Computed values

reduced-density amorphous InGaZnO4 (ρ = 5.53 g cm⁻³), O atom (bonded to 1 In and 2 Ga at 1.88 to 2.24 Å), defect-free, quenched sample 8
functional: HSE06 on r2SCAN geometries
remark: such values missed their lab check; a learned potential made the glass
nuclear quadrupole coupling constant C_Q of ¹⁷O: 3.31 MHz